compound	symmetry	case	method	remark	average electron effective mass [m₀]
RhBr3 (rhodium(III) bromide)	C2/m	2D sheet, 1-layer	HISS	-	1.54
BiAs5Sb2Se4Te8	Pm	-	r²SCAN+D3(BJ)	doubtful: the gap is so narrow that the bands may be inverted	0.16